First-principles data

Task: estimate the DFT-r2SCAN result for a sheet of HfSSe (on the lattice of TaSSe).
Answer: ionization energy 6.31 eV

Task: estimate the PBEsol+D3(BJ)+U result for a two-dimensional structure of Br1 I1 Na2 (keeping the Ag₂BrI lattice) (remark: doubtful).
Answer: ionization energy 5.93 eV

Task: estimate the DFT-PBEsol result for a two-dimensional structure of S4 Se2 Sn3 (in-plane strain: +1.5%, biaxial).
Answer: ionization energy 6.28 eV

Task: estimate the DFT-r2SCAN result for a two-dimensional structure of O6 Te1 W1 (remark: doubtful).
Answer: ionization energy 8.79 eV

Task: estimate the DFT-HSE06 result for a two-dimensional structure of As2 S1 Sb2 Te5.
Answer: ionization energy 4.77 eV

Q: What does DFT-PBEsol give for a two-dimensional structure of Au1 F1 (keeping the TlF lattice)?
A: The ionization energy is 6.98 eV.

Task: estimate the LAK result for a sheet of CrOCl (+1% uniaxial strain in its plane, at right angles to a shortest lattice vector, other dimensions held).
Answer: ionization energy 6.83 eV

Q: What does DFT-HSE06 give for a sheet of WMoS3Se (-2% uniaxial strain in its plane, at right angles to a shortest lattice vector) (remark: doubtful)?
A: The ionization energy is 6.24 eV.